Simulation summary

orthorhombic Zr₃GeO₈ (space group Pmmm)
functional: PBEsol
formation energy from the elements: -2.88 eV atom⁻¹

tetragonal V₂S₅ (space group I4/mmm)
functional: PBEsol
remark: doubtful: it includes the strain energy of another functional's geometry
formation energy from the elements: -0.36 eV atom⁻¹

Sc4In3N7 (space group Cm)
functional: r2SCAN
remark: doubtful: it includes the strain energy of another functional's geometry
formation energy from the elements: -1.20 eV atom⁻¹

orthorhombic BiSbO₄ (space group Cmmm)
functional: PBEsol
formation energy from the elements: -1.36 eV atom⁻¹

Cr3Ni9Ga4 (space group Pm-3m)
functional: PBE
formation energy from the elements: -0.17 eV atom⁻¹

trigonal Sn₃Se₄Te₂ (space group P-3m1)
functional: PBE
remark: doubtful: it includes the strain energy of another functional's geometry
formation energy from the elements: -0.20 eV atom⁻¹

trigonal MgZn₂S₃ (space group P3m1)
functional: MACE-MPA-0+D3(BJ) (machine-learned potential)
formation energy from the elements: -1.07 eV atom⁻¹

trigonal Ta₃Nb₃C₂As₄ (space group P-3m1)
functional: rev-vdW-DF2
remark: doubtful: it includes the strain energy of another functional's geometry
formation energy from the elements: -0.27 eV atom⁻¹